First-principles data

## Sr3Sc2MoO9 (C2/m)
r2SCAN meta-GGA results
remark: has imaginary modes
softest phonon mode frequency (negative if unstable): -49 cm^-1
highest lattice vibrational frequency: 820 cm^-1

## orthorhombic Sn2MnBaSe4 (#63)
r²SCAN+rVV10 results
remark: has imaginary modes
softest phonon mode frequency (negative if unstable): -33 cm^-1
highest lattice vibrational frequency: 242 cm^-1
highest long-wavelength LO phonon frequency ω_LO: 242 cm^-1